- Cu2InGaS4 [I-4], (102) surface: DFT (r2SCAN) surface formation energy 0.59 J/m²
- In3SnI5 [P212121], (102) surface: r2SCAN+rVV10 surface formation energy 0.24 J/m²
- MgAl2SiN4 (2 1 0) surface [Pmn2_1]: DFT (r2SCAN) surface formation energy 2.34 J/m²
- NaSc2S3 (10-12) surface [P-3m1]: DFT (r2SCAN) surface formation energy 0.54 J/m²
- Fe6CoSi (1 1 2) surface [P4/mmm]: DFT (r2SCAN) surface formation energy 2.37 J/m²
- Mn6FeRh (2 1 1) surface [P4/mmm]: DFT (r2SCAN) surface formation energy 2.12 J/m²
- Y2AlGe3 (1 0 0) surface [Pnma]: DFT (r2SCAN) surface formation energy 0.81 J/m²
- Ta4GaSi (2 2 1) surface [P4/mcc]: DFT (r2SCAN) surface formation energy 2.83 J/m²